DFT results

r²SCAN+rVV10//rev-vdW-DF2 run on the reaction Co(PF3)3* → Co(PF3)2* + PF3* on Si-terminated CoSi2(111) (remark: this method puts whole depositions too far uphill) finished: reaction energy (each species adsorbed separately) = -1.54 eV
r²SCAN+rVV10//rev-vdW-DF2 run on the reaction Al(CH3)3Cl* + NiCl* → Al(CH3)2Cl* + Ni(CH3)Cl* on Al/Ni-terminated NiAl(110) (remark: the same calculation in rev-vdW-DF2 missed its lab check; the path may rise further; only an estimate, as no saddle converged) finished: activation barrier from the separately adsorbed reactants = 0.36 eV
B2GP-PLYP-D3(BJ)//ωB97X-D3(BJ) run on gaseous BH2I, name: iodoborane (remark: not checked against measurements) finished: vertical electron affinity = 0.25 eV, adiabatic electron affinity = 0.47 eV, anion vertical detachment energy = 0.98 eV
PBEsol on r²SCAN+rVV10 geometries run on a (001) superlattice of rutile TiO2 and SnO2, 3 and 1 cation planes in turn, stress-free, space group Imma, the ideal rutile cell's axes a ≤ b (remark: this method missed its lab check) finished: optical permittivity along a = 6.25, optical permittivity along b = 6.25, optical permittivity along c = 7.30
r²SCAN with HSE06 band edges run on ferroelectric LiNbO3 (R3c), interstitial Ru, with the pure elements as reservoirs (remark: a lower state may be missing; an unsure finite-size correction; the guest may have taken a host atom's site; not checked against measurements) finished: formation energy with Fermi level in mid gap = 0.14 eV, most stable charge with Fermi level in mid gap = 4 e
harmonic transition-state theory on RPBE//rev-vdW-DF2 run on Co(C₂H₅)Cl* dissociation into CoCl* and C₂H₅* on Co(0001) finished: log10 of the forward rate constant in s⁻¹ (200 °C) = 7.0, log10 of the forward rate constant in s⁻¹ (300 °C) = 8.0, log10 of the forward rate constant in s⁻¹ (400 °C) = 8.7, log10 of the backward rate constant in s⁻¹ (300 °C, per site at unit coverages) = 8.6
transition-state theory on rev-vdW-DF2//r²SCAN+rVV10 (no better than guessing on published processes) run on Si(100)-(2×1), with one OH and one H on each dimer, and every OH on the same side of the row versus methylated amorphous SiO2 (a model of SiOCH), with 2.8 Si-CH3 and 1.4 OH per nm², initial uptake of bis(ethylcyclopentadienyl)ruthenium after the inhibitor (dimethylamino)trimethylsilane (100 Pa; a full layer wherever it stays), precursor partial pressure 10 Pa (remark: this method missed its lab check on sticking probabilities; first steps on ideal surfaces, not a film's selectivity; one patch of a glass that a learned potential made; the slab may have a lower form; this approach missed its lab check on selectivity; uptake on hydroxylated Si may be too low) finished: log10 of the uptake rate on hydroxylated Si over that on SiOCH (150 °C) = -52.1, log10 of the uptake rate on hydroxylated Si over that on SiOCH (250 °C) = -43.6, log10 of the uptake rate on hydroxylated Si over that on SiOCH (350 °C) = -37.5
PBE0-D3(BJ)//ωB97X-D3(BJ) run on the gas-phase reaction Al(CH3)3 + SiH(NH2)3 → AlH(CH3)2 + Si(CH3)(NH2)3, second reactant: a molecular model of a hydride on nitride; surface modeled: silicon nitride (remark: not checked against measurements; the pair has a much lower bound form, so the molecule may stay on the site instead) finished: reaction enthalpy at 298 K = -4.4 kJ/mol
r²SCAN ΔSCF on r²SCAN+rVV10 geometries run on clean W(110), Cl atom (in BCl; bonded to B) of reacted BCl3 (split into BCl (on W) and 2 × Cl (on W)), adsorbed at an areal density of 0.88/nm² (remark: not checked against measurements; other products may be lower) finished: core-level Cl 2p3/2 binding-energy shift (relative to Cl bonded to B in gaseous BCl3, after adding the adsorbate-free surface's work function) = -3.53 eV, initial-state part of the Cl 2p3/2 shift (relative to Cl bonded to B in gaseous BCl3, after adding the adsorbate-free surface's work function) = -0.66 eV, final-state (screening) part of the Cl 2p3/2 shift (relative to Cl bonded to B in gaseous BCl3, after adding the adsorbate-free surface's work function) = -2.87 eV
scalar-relativistic PBE0 run on single gas-phase pair of neutral Mn and Cu atoms, lowest electronic state found, relative to the separated-atom limit (remark: not checked against measurements) finished: interaction energy (2 Å apart) = -0.463 eV, interaction energy (2.2 Å apart) = -1.063 eV
PBEsol ΔSCF on r²SCAN+rVV10 geometries run on p(2×2)-O/Ir(111) (0.25 ML, fcc hollow), F atom (bonded to Ir of the surface; one of 2 alike) of reacted SF4 (split into F2OS (with O from the slab, on Ir) and 2 × F (on Ir)), adsorbed at an areal density of 0.98/nm² (remark: its lab check passed, but had no case like this; other products may be lower) finished: core-level F 1s binding energy (from the Fermi level, calibrated to one measured line) = 682.05 eV
HISS run on V_O + 2 H near the a-Al₂O₃/a-InGa₃Zn₂O₈ interface, in the amorphous Al₂O₃, 0.4 Å away from interface 2 (remark: one site in one model; includes a wider rearrangement of the stack; a lower structure may be missing; the passivant doesn't stay bonded at the defect; an unsure charge correction; not checked against measurements) finished: passivation reaction energy (negative if exothermic) exchanging atoms with H2 molecules (Fermi level at mid-gap of amorphous InGa3Zn2O8) = -3.12 eV
PBEsol (partly with r²SCAN force constants) + T-matrix and Boltzmann transport run on Si, Fe(Si) center, charge state -1, 1 unpaired electron, free-carrier scattering neglected, defect concentration 1 × 10²⁰ cm⁻³ (remark: the same calculation in r2SCAN missed its lab check on dopants that give free carriers; leaves out scattering by the defect's spin or reorientation; rough, as its electronic state depends on the k-points) finished: lattice thermal conductivity at 300 K (with only the defect's mass change) = 103 W/(m K), lattice thermal conductivity at 300 K (with only the defect's force-constant change) = 46.3 W/(m K)
DFT (r2SCAN) run on gallium zinc oxide (amorphous, 2 Ga per 1 Zn), O atom (bonded to 2 Ga and 1 Zn; 3.17 Å from the defect) at an O vacancy (charge 0; the missing O was bonded to 2 Ga and 2 Zn; nearest metals Ga at 1.4 Å, Ga at 1.6 Å, Zn at 2.1 Å, Zn at 2.6 Å and Ga at 3.4 Å) (remark: not checked against measurements; a learned potential made the glass; with the core hole its sign may differ) finished: initial-state O 1s binding-energy shift (relative to its element's mean in the defect-free film) = 0.58 eV, initial-state O 1s binding-energy shift (relative to the same atom without the defect) = 0.10 eV
ωB97X-D3(BJ) run on the gas-phase oxidative addition Ru(tmm)(CO)2 + N2H4 → Ru(NH2)2(tmm)(CO)2, tmm: trimethylenemethane (remark: a species has a lower, rearranged form) finished: N-N distance (broken bond, in the product) = 2.69 Å, N-N Mayer bond order (broken bond, in the product) = 0.06, Ru-N distance (new bond in the product) = 1.95 Å, Ru-N Mayer bond order (new bond in the product) = 0.92, Hirshfeld charge on the Ru in the product = 0.40 e
CCSD(T)//ωB97X-D3(BJ) run on gas-phase ligand exchange between VOCl₃ and Si₂H₆ to form VH(O)Cl₂ and SiH₃SiH₂Cl (remark: not checked against measurements; its basis overbinds saddles with such heavy atoms, so the barrier is probably too low) finished: activation enthalpy at 298 K (from separated reactants, singlet path) = 96.5 kJ/mol